Formula; Symmetry; Theory; Bulk modulus K [GPa]
Ba2CaSeO6; Fm-3m, cubic; r²SCAN; 125
MgCd2Zn3Te6; Pmm2; GGA-PBEsol; 44
B19 MoRh; Pmma; GGA-PBEsol; 297
CdGaAsSe; R3m, rhombohedral; GGA-PBEsol; 59
MgPd2Zn3; P6/mmm, hexagonal; HSE; 100
Hf2PtS4Se2; P3m1, trigonal; rVV10; 41
CdBeSe2; Cm, monoclinic; r²SCAN; 63
Ca2ZnO3; C2/m, monoclinic; MACE-MPA-0 (machine-learned potential); 118
InGaY2N4; R3m, rhombohedral; GGA-PBEsol; 127
K3LuBrCl5; P1; HISS; 15
BeInAlTe3Se; P1; r²SCAN; 38
Mg3O2Se; Cc; PBE0; 86
CrB-type NiB; -; r²SCAN; 276
CsRbGaInO4; P2/m; SevenNet-0 (machine-learned potential); 89
Ag2ThBr6; P-31m, trigonal; rVV10; 19
YAu2Al2; I4/mmm, tetragonal; HSE; 108